According to MACE-MPA-0 (machine-learned potential), MgH4O2BrCl [No. 8] (remark: doubtful) has a volume of 15.5 Å³/atom.
At the PET-OMAD-S (machine-learned potential) level, Sr4Ag3AuP2Sb2 [Imm2] shows a transverse wave speed cT in a polycrystalline solid of 2.248 km/s and a Debye characteristic temperature from elastic data of 253.8 K.
At the PBEsol+DMFT level, MoP [Cmcm] shows a max. long-lived d moment (PM state) of 0.083 μ_B, a largest instantaneous d-electron local moment of 1.735 μ_B and a mass enhancement factor of 1.101.
At the AM05+SOC level, AuCu4Sn [No. 216] shows a D(E) averaged from about 0.2 eV below to about 0.2 eV above EF of 0.355 states/eV per atom.